α-cristobalite SiO2(101) slab with 4.9 single Si–OH groups per square nanometer of surface, reaction O-Al(iBu)2* + H → O-Al(iBu)* + isobutane (ligand's removal by a hydrogen atom; following O-H* + Al(iBu)3 → O-Al(iBu)2* + isobutane; the grafted Al is bonded to one O and one OH of the surface), lateral cell size 1.63 nm² / r2SCAN+rVV10 / slab HOMO energy vs. vacuum after reaction (any gas-phase product removed) -4.24 eV / post-reaction slab LUMO (vs. vacuum, any volatile product removed) -2.25 eV / change in outward dipole moment per cell from the pre-reaction to the post-reaction surface (any gaseous product removed) 0.05 e Å